HSE06 hybrid DFT predicts that a Ga vacancy with 3 extra H atoms near the Al2O3/GaN(0001) interface (in the GaN, 0.8 Å away from interface 1 with Al2O3, gallium face (0001)) (remark: one site in one model; a metastable level; the defect moves or rebonds away from this site; includes a wider rearrangement of the stack; an unsure charge correction; its depth differs with its charge; this method missed its lab check) has a +5/+4 CTL relative to the GaN VBM of 0.63 eV.

HSE06 hybrid DFT gives Ga_Si near the SiO2/GaN polar-face interfaces (1.3 Å inside the a-SiO2 layer, measured from interface 2 with the N-face (000-1) of GaN, site bonded to 1 N atoms and 3 O atoms) (remark: one site in one model; a metastable level; this method missed its lab check) a 0/-1 CTL relative to the GaN VBM of 0.72 eV, an E_CBM(GaN) − ε(0/-1) of 2.49 eV, a thermodynamic transition level ε(0/-1) relative to the valence band maximum of amorphous SiO2 of 1.76 eV and an E_CBM(a-SiO2) − ε(0/-1) of 5.71 eV.

r2SCAN meta-GGA gives an interstitial H atom near the interface of Si3N4 with GaN(1-100) (5.8 Å into the GaN from interface 2, bonded to 1 Ga + 1 N at charge +1, bonded to 3 Ga at charge -1) (remark: one site in one model; a metastable level in HSE06; the H stays a proton, with its electrons on the stack's own atoms; the same calculation in HSE06 missed its lab check) a 0/-1 CTL relative to the GaN VBM of 1.51 eV.

TASK gives interstitial H near the interface of Al2SiO5 on GaN(0001) (0.3 Å into the GaN from interface 2, the N face, (000-1), of GaN against Al2SiO5, bonded to 1 N at charge +1, bonded to 1 Si at charge -1) (remark: one site in one model; a metastable level in HSE06; the H stays a proton, with its electrons on the stack's own atoms; the same calculation in HSE06 missed its lab check) a 0/-1 CTL relative to the GaN VBM of 1.71 eV.